## amorphous HfO2 at 6.7 OH·nm⁻² bearing the O-MoH(C5H5)2* species left when Cp2MoH2 reacts with O-H* and gives off H2, reaction MoH(C5H5)2* + H2 → MoH2(C5H5)2* + H* (with that H on an atom that held the fragment), 1.19 nm² periodic slab model
r2SCAN+rVV10 results
remark: not checked against measurements; one patch of a glass that a learned potential made; the saddle may be that of another motion
transition-state energy (relative to the separated reactants): 1.07 eV

## amorphous SiO2 film surface with an areal OH density of 4.1/nm², reaction O-[C3H9Si]* + NiCp2 → O-Ni(C5H5)* + [C3H9Si]C5H5 (NiCp2 = bis(cyclopentadienyl)nickel) at a full inhibitor layer of (dimethylamino)trimethylsilane (bound by SiMe3(NMe2) + H* → SiC3H9* + C2H7N; 2.8 per nm²), less one molecule per cell,, 1.45 nm² surface unit cell, gas-phase pressure of 10 Pa
transition-state theory on rev-vdW-DF2//r2SCAN+rVV10 results
remark: not checked against measurements; a higher saddle may lie on the way; an unconfirmed saddle; one patch of a glass that a learned potential made; the slab has a lower form; with estimated vibrations
log10 of the rate constant of the reaction from the adsorbed state in s⁻¹ (250 °C): -21.1

## clean TiN(100) surface, RuO4 adsorbed on a full inhibitor layer of methanesulfonic acid (bound by MeSO3H → CH3SO3* + ½ H2; 5.6 per nm²), less one molecule per cell,, 1.78 nm² periodic slab model
rev-vdW-DF2//r2SCAN+rVV10 results
remark: not checked against measurements
molecular adsorption energy (negative if bound): -3.66 eV

## bare W(110) slab, reaction C4H11O3Si* + H2 → Si(nBu)(OH)3 + H* at a full inhibitor layer of butyltrihydroxysilane (bound by Si(nBu)(OH)3 → SiC4H11O3* + ½ H2; 5.4 per nm²), 1.48 nm² periodic slab model
r2SCAN+rVV10 results
H-O distance at the transition state (a bond that the reaction forms): 1.21 Å
H-H distance at the transition state (a bond that the reaction breaks): 1.87 Å
Si-W distance at the transition state (a bond that the reaction breaks): 3.25 Å
O-W distance at the transition state (a bond that the reaction breaks, shortest of 3): 2.23 Å
O-W distance at the transition state (a bond that the reaction breaks, longest of 3): 2.79 Å
lower bound on the transition state's imaginary frequency: 1036 cm-1

## Ru(0001) with 1 ML of H in fcc hollow sites, reaction Ru(tmm)(CO)3 → Ru(tmm)(CO)2* + CO* (Ru(tmm)(CO)3 = tricarbonyl(trimethylenemethane)ruthenium), 1.01 nm² periodic slab model
rev-vdW-DF2//r2SCAN+rVV10 results
remark: not checked against measurements
reaction energy (from the separated reactants to the adsorbed products): -0.09 eV